compound, space group, case, functional, remark, surface formation energy [J/m²]
CsIBr2, R-3m, "(10-10) surface, 14.8 Å film", DFT-r2SCAN, -, 0.11
(010)-oriented SrCa2Au surface, Pnma, 14.9 Å thick layer, TM, doubtful: it includes the strain energy of another functional's geometry, 0.58
(010)-oriented CdZn2Se3 surface, Cc, 6.1 Å thick layer, Stillinger-Weber (force field), -, 0.87
Ti3WNi2, P4/mmm, "(101) surface, 11.7 Å film", SOGGA, doubtful: it includes the strain energy of another functional's geometry, 2.83
RhPtPd4, C2/m, "(001) surface, 12.6 Å film", DFT-PBEsol, -, 2.39
(110)-oriented CsSnS3 surface, P-1, 7.2 Å thick layer, DFT-r2SCAN, -, 0.17
(110)-oriented Cu2HgSnS4 surface, Pmn21, 10.1 Å thick layer, N12, doubtful: it includes the strain energy of another functional's geometry, 0.13
SrMg4, I4/m, "(110) surface, 10.2 Å film", HISS, doubtful: it includes the strain energy of another functional's geometry, 0.66
(100)-oriented LiBaGaP2 surface, C2/m, 5.4 Å thick layer, DFT (LDA), doubtful: it includes the strain energy of another functional's geometry, 0.98
(10-10)-oriented Fe3Sn surface, P63/mmc, 13.9 Å thick layer, DFT-r2SCAN, doubtful: it includes the strain energy of another functional's geometry, 1.12
(110)-oriented TiW2Mn surface, F-43m, 4.3 Å thick layer, rMS-RPBEl, doubtful: it includes the strain energy of another functional's geometry, 2.86
CdHgSeTe, Pmc21, "(010) surface, 7.7 Å film", BEEF-vdW, doubtful: it includes the strain energy of another functional's geometry, 0.19